DFT results

An ordered monolayer of the phosphonic acid C12H11O3P (R-PO(OH)2 → RPO3H* + H*, R = biphenyl-4-yl, H* on a surface anion) on bare (001) surface of the monoclinic polymorph of HfO2 (2.53 molecules per nm², 2 per cell) was studied in BEEF-vdW on rev-vdW-DF2 geometries (remark: not checked against measurements; protons moved, so the layer isn't quite the equation's product; includes a rearrangement of the surface), where its SAM formation energy per molecule vs the unfunctionalized surface and gas-phase precursor (negative if exothermic) equals -3.28 eV.
An O atom (bonded to 1 In and 2 Zn at 1.87 to 2.06 Å) in amorphous indium-zinc oxide (1:1 In:Zn) (defect-free, quenched sample 1) was studied in HSE06 on r2SCAN geometries (remark: such values missed their lab check; a learned potential made the glass), where its ¹⁷O NMR quadrupolar coupling parameter C_Q equals 4.16 MHz.